Task: estimate the DFT-r2SCAN result for the point defect Co(i) in monoclinic HfO2 (space group P21/c) (net charge -1 e) (remark: such values missed their lab check, which had only other elements; the frozen core may make Hf's shifts 10 to 20% too large).
Answer: initial-state shift in Hf 4f core-electron binding energy (ΔCEBE) from its perfect-crystal value, for a single atom 4.8 Å from the defect center -0.41 eV